First-principles data

amorphous InGaZnO4, Ga atom (bonded to 4 O; 3.63 Å from the defect) at an O vacancy holding one H (charge -1; as H on metal; the missing O was bonded to 1 In and 2 Ga; nearest metals Ga at 1.5 Å, Zn at 1.6 Å, Zn at 2.3 Å, Ga at 2.5 Å and Ga at 3.0 Å); HSE06 on r²SCAN geometries (remark: such values missed their lab check; a learned potential made the glass; metals trap two of the electrons, and in HSE06 such forms are almost never as stable as charge +1); ⁷¹Ga C_Q 16.9 MHz